DFT results

According to HLE16, Mg2CdZnO4 (Amm2) (remark: doubtful) has a harmonic average of the effective mass of holes over crystal directions of 1.626 mₑ.

According to r²SCAN, monoclinic Ba2Cu3AgO4 (C2/m) (-1% uniaxial strain along [010]) has a unit-cell edge length a of 11.59 Å, a length of lattice vector b of 5.618 Å, a unit-cell parameter c of 5.885 Å, a density of 6.248 g cm⁻³, a ⟨dNN⟩ of 2.000 Å and a shortest center-to-vertex distance in the Ag coordination polyhedron of 2.098 Å.